DFT results

PET-OMAD-S (machine-learned potential) predicts that C4 Nb2 Ta1 Ti1 (I-4m2, no. 119) (remark: without LO-TO splitting) has a highest optical phonon frequency at Γ of 650 cm^-1. SCAN predicts that C1 Lu3 Pb1 (Pm-3m, no. 221) (on the lattice of Sc3PbC) has a calculated Eg of 0.00 eV. MS2 predicts that CsK2P (Fm-3m) (remark: doubtful) has an average electron effective mass of 0.40 m_0. GLLB-SC gives YGaN2 (P3m1) (-3% biaxial strain in the (0001) plane) an average electron effective mass of 0.21 m_0.